Computed values

r2SCAN predicts that TiTaFe2Ir2Al2 (space group P-4m2) has an EFG V_zz (Ir) of 1.63 ×10²¹ V/m² and an asymmetry parameter η of the Ir EFG tensor of 0.82.

r2SCAN gives TmAu4 (space group I4/m) an EFG V_zz (Au) of -8.08 ×10²¹ V/m², an asymmetry parameter η of the Au EFG tensor of 0.65, a magnitude of e²qQ/h at the Au site of 107 MHz and a position of the highest-frequency peak in the gold NQR spectrum of 57.0 MHz.

r²SCAN+rVV10 predicts that HgGa2Te3S (space group P1) has an EFG V_zz (Hg) of 7.85 ×10²¹ V/m², an asymmetry parameter η of the Hg EFG tensor of 0.96, a magnitude of e²qQ/h at the Hg site of 73.4 MHz and a position of the highest-frequency peak in the mercury NQR spectrum of 42.0 MHz.

r2SCAN gives Mg2Zr3PdPt2Al (space group Amm2) an EFG V_zz (Pt) of 33.5 ×10²¹ V/m² and an asymmetry parameter η of the Pt EFG tensor of 0.19.

r2SCAN predicts that CaIrPN (space group P4/nmm) has an EFG V_zz (Ir) of 4.43 ×10²¹ V/m² and an asymmetry parameter η of the Ir EFG tensor of 0.00.

r2SCAN predicts that SrIrAl2 (space group Cmcm) has an EFG V_zz (Ir) of 20.4 ×10²¹ V/m² and an asymmetry parameter η of the Ir EFG tensor of 0.07.

r2SCAN predicts that Zr4AuC2Sb (space group P-6m2) has an EFG V_zz (Au) of -30.8 ×10²¹ V/m², an asymmetry parameter η of the Au EFG tensor of 0.00, a magnitude of e²qQ/h at the Au site of 407 MHz, a position of the highest-frequency peak in the gold NQR spectrum of 203 MHz and an EFG V_zz (C) of 0.02 ×10²¹ V/m².

r2SCAN predicts that Nd3Pt2 (space group R-3) has an EFG V_zz (Pt) of -18.6 ×10²¹ V/m² and an asymmetry parameter η of the Pt EFG tensor of 0.22.

r2SCAN predicts that Mg2Pt2Al (space group Immm) has an EFG V_zz (Pt) of -35.8 ×10²¹ V/m² and an asymmetry parameter η of the Pt EFG tensor of 0.32.

r2SCAN gives BaIrCu2 (space group R3m) an EFG V_zz (Ir) of 25.5 ×10²¹ V/m² and an asymmetry parameter η of the Ir EFG tensor of 0.00.

r2SCAN gives Mg2PtAl6 (space group P-3m1) an EFG V_zz (Pt) of -13.1 ×10²¹ V/m² and an asymmetry parameter η of the Pt EFG tensor of 0.00.

r2SCAN gives Ba3Pd7Au2 (space group R-3m) an EFG V_zz (Au) of -28.4 ×10²¹ V/m², an asymmetry parameter η of the Au EFG tensor of 0.00, a magnitude of e²qQ/h at the Au site of 375 MHz and a position of the highest-frequency peak in the gold NQR spectrum of 188 MHz.

r2SCAN gives Ca8IrBi2 (space group C2/m) an EFG V_zz (Ir) of -4.36 ×10²¹ V/m², an asymmetry parameter η of the Ir EFG tensor of 0.29, a magnitude of e²qQ/h at the Ir site of 86.0 MHz and a position of the highest-frequency peak in the iridium NQR spectrum of 43.6 MHz.

r2SCAN gives Sr2Pt3Ge (space group R-3m) an EFG V_zz (Pt) of -17.7 ×10²¹ V/m² and an asymmetry parameter η of the Pt EFG tensor of 0.44.

r2SCAN predicts that Pt4Zn3In (space group I4/mmm) has an EFG V_zz (Pt) of 16.1 ×10²¹ V/m² and an asymmetry parameter η of the Pt EFG tensor of 0.13.

r²SCAN+rVV10 predicts that Au3SnBi3 (space group R-3) has an EFG V_zz (Au) of 13.9 ×10²¹ V/m², an asymmetry parameter η of the Au EFG tensor of 0.94, a magnitude of e²qQ/h at the Au site of 184 MHz and a position of the highest-frequency peak in the gold NQR spectrum of 105 MHz.

r2SCAN gives YIrF6 (space group R-3) an EFG V_zz (Ir) of 1.42 ×10²¹ V/m², an asymmetry parameter η of the Ir EFG tensor of 0.00, a magnitude of e²qQ/h at the Ir site of 28.1 MHz and a position of the highest-frequency peak in the iridium NQR spectrum of 14.0 MHz.

r2SCAN predicts that IrPtSn2 (space group Pmma) has an EFG V_zz (Ir) of -30.2 ×10²¹ V/m², an asymmetry parameter η of the Ir EFG tensor of 0.01, a magnitude of e²qQ/h at the Ir site of 596 MHz, a position of the highest-frequency peak in the iridium NQR spectrum of 298 MHz, an EFG V_zz (Pt) of -23.4 ×10²¹ V/m² and an asymmetry parameter η of the Pt EFG tensor of 0.08.

r²SCAN+U predicts that TlHgPuCl6 (space group P-31c) has an EFG V_zz (Hg) of -0.78 ×10²¹ V/m², an asymmetry parameter η of the Hg EFG tensor of 0.29, a magnitude of e²qQ/h at the Hg site of 7.31 MHz and a position of the highest-frequency peak in the mercury NQR spectrum of 3.71 MHz.

r2SCAN predicts that FeCoRhPt (space group I-4m2) has an EFG V_zz (Pt) of 9.22 ×10²¹ V/m² and an asymmetry parameter η of the Pt EFG tensor of 0.00.

r2SCAN predicts that PtCuAuIn (space group I-4m2) has an EFG V_zz (Au) of 15.4 ×10²¹ V/m², an asymmetry parameter η of the Au EFG tensor of 0.00, a magnitude of e²qQ/h at the Au site of 204 MHz and a position of the highest-frequency peak in the gold NQR spectrum of 102 MHz.

r2SCAN gives Y6NiPt (space group Pmc21) an EFG V_zz (Pt) of 35.5 ×10²¹ V/m² and an asymmetry parameter η of the Pt EFG tensor of 0.52.

r2SCAN gives MnNi2Ir (space group I-4m2) an EFG V_zz (Ir) of 0.51 ×10²¹ V/m² and an asymmetry parameter η of the Ir EFG tensor of 0.00.

r2SCAN predicts that ordered Ba0.5Ca0.5AuIn (space group P-3m1) has an EFG V_zz (Au) of 20.7 ×10²¹ V/m², an asymmetry parameter η of the Au EFG tensor of 0.00, a magnitude of e²qQ/h at the Au site of 274 MHz and a position of the highest-frequency peak in the gold NQR spectrum of 137 MHz.